Calculations on the reaction Ru(EtCp)2(g) + 2 CH3OH(g) + 15 O2(g) → Ru(s) + 16 CO2(g) + 13 H2(g) with RPBE//rev-vdW-DF2 (remark: this method missed its lab check, putting depositions too far uphill) yield a reaction energy without zero-point or thermal corrections of -57.09 eV, a ΔG$_{rxn}$ (200 °C, each gas at 1 bar) of -64.88 eV, a ΔG$_{rxn}$ (300 °C, each gas at 1 bar) of -66.09 eV and a ΔG$_{rxn}$ (400 °C, each gas at 1 bar) of -67.34 eV.

Calculations on the reaction MoOCl4(g) + 3 CH3OH(g) → Mo(s) + 3 HCHO(g) + 4 HCl(g) + H2O(g) with rev-vdW-DF2 (remark: this method missed its lab check, putting depositions too far uphill) yield a reaction energy without zero-point or thermal corrections of 4.29 eV, a ΔG$_{rxn}$ (200 °C, each gas at 1 bar) of 1.07 eV, a ΔG$_{rxn}$ (300 °C, each gas at 1 bar) of 0.53 eV and a ΔG$_{rxn}$ (400 °C, each gas at 1 bar) of -0.01 eV.

Calculations on the reaction Rh(acac)(CO)2(g) + 3/2 CH3OH(g) → Rh(s) + 3/2 HCHO(g) + 3/2 C2H2(g) + 4 CO(g) + 7/2 H2(g) (acac: acetylacetonate) with rev-vdW-DF2 (remark: this method missed its lab check, putting depositions too far uphill) yield a reaction energy without zero-point or thermal corrections of 9.78 eV, a ΔG$_{rxn}$ (200 °C, each gas at 1 bar) of 3.19 eV, a ΔG$_{rxn}$ (300 °C, each gas at 1 bar) of 2.07 eV and a ΔG$_{rxn}$ (400 °C, each gas at 1 bar) of 0.95 eV.

Calculations on the reaction Ni(CH2CHCH2)Cp(g) + 2/3 Si3H8(g) → NiSi2(s) + CpH(g) + CH3CHCH2(g) + 5/3 H2(g) with rev-vdW-DF2 (remark: this method missed its lab check, putting depositions too far uphill) yield a reaction energy without zero-point or thermal corrections of -2.52 eV, a ΔG$_{rxn}$ (200 °C, each gas at 1 bar) of -3.53 eV, a ΔG$_{rxn}$ (300 °C, each gas at 1 bar) of -3.75 eV and a ΔG$_{rxn}$ (400 °C, each gas at 1 bar) of -3.96 eV.

With RPBE//rev-vdW-DF2, we obtain for the reaction Ir(EtCp)(cod)(g) + 81/4 O2(g) → Ir(s) + 15 CO2(g) + 21/2 H2O(g) (cod: 1,5-cyclooctadiene) (remark: this method missed its lab check, putting depositions too far uphill) a reaction energy without zero-point or thermal corrections of -83.01 eV, a ΔG$_{rxn}$ (200 °C, each gas at 1 bar) of -85.35 eV, a ΔG$_{rxn}$ (300 °C, each gas at 1 bar) of -85.93 eV and a ΔG$_{rxn}$ (400 °C, each gas at 1 bar) of -86.52 eV.

Calculations on the reaction MoCl5(g) + 13/2 SiHCl3(g) → MoSi2(s) + 9/2 SiCl4(g) + 13/2 HCl(g) with rev-vdW-DF2 (remark: this method missed its lab check, putting depositions too far uphill) yield a reaction energy without zero-point or thermal corrections of 0.38 eV, a ΔG$_{rxn}$ (200 °C, each gas at 1 bar) of -1.34 eV, a ΔG$_{rxn}$ (300 °C, each gas at 1 bar) of -1.67 eV and a ΔG$_{rxn}$ (400 °C, each gas at 1 bar) of -2.01 eV.